Formula; System; Method; Remark; (0/-2) charge transition level above the Si VBM [eV]
missing Si atom close to the SiO2/Si(111) heterointerface; 1.9 Å into the Si from interface 1, at a site bonded to 4 Si; TASK; "one site in one model; a nearby site is lower; a lower state of another sort isn't counted; the carrier is trapped on other atoms nearby; the same calculation in HSE06 missed its lab check"; 0.87